Calculated properties

crystal; case; theory; remark; result
gas-phase reaction Hf(CH3)2Cp2 + Si(OH)(OSiH3)3 → Hf(CH3)2Cp(OH) + Si(OSiH3)3(cyclo[CHCHCHCHCH]); "second reactant: a molecular model of a lone silanol; surface modeled: silica"; r²SCAN-D4 on a saddle from the learned potential OrbMol-v2; "not checked against measurements; DFT didn't confirm this saddle"; electronic energy change from the separated reactants to the transition structure on the singlet potential energy surface 121.3 kJ mol⁻¹
gas-phase abstraction NbH3Cp2 + O → NbH2Cp2 + OH; -; PBE0-D3(BJ) on a saddle from the learned potential OrbMol-v2; "not checked against measurements; DFT didn't confirm this saddle"; electronic energy of the transition state with respect to the separated reactants, triplet pathway -5.1 kJ mol⁻¹
Ir(CH2CHCH2)(CO)3 + SiH2Cl2 → IrH(CH2CHCH2)(SiHCl2)(CO)3 (gas phase, oxidative addition); -; r²SCAN-D4 on a saddle from the learned potential OrbMol-v2; "not checked against measurements; DFT didn't confirm this saddle"; electronic energy change from the separated reactants to the transition structure on the singlet potential energy surface 33.4 kJ mol⁻¹
gas-phase oxidative insertion of Ru(tmm)(CO)2 into PH3 to form RuH(PH2)(tmm)(CO)2; tmm: trimethylenemethane; PBE0-D3(BJ) on a saddle from the learned potential OrbMol-v2; "not checked against measurements; DFT didn't confirm this saddle"; electronic energy of the transition state with respect to the separated reactants, triplet pathway 87.2 kJ mol⁻¹
gas-phase oxidative addition Cu(hfac) + NH3 → CuH(hfac)(NH2); hfac: hexafluoroacetylacetonate; ωB97M-V on a saddle from the learned potential OrbMol-v2; "not checked against measurements; DFT didn't confirm this saddle"; electronic energy of the transition state with respect to the separated reactants, triplet pathway 383.9 kJ mol⁻¹
ligand redistribution TiF4(g) + Ga(CH3)3(g) → Ti(CH3)F3(g) + Ga(CH3)2F(g); -; PBE0-D3(BJ) on a saddle from the learned potential OrbMol-v2; "not checked against measurements; DFT didn't confirm this saddle"; electronic energy of the transition structure in step 2 of the 2-step singlet mechanism referenced to the isolated reactants 4.1 kJ mol⁻¹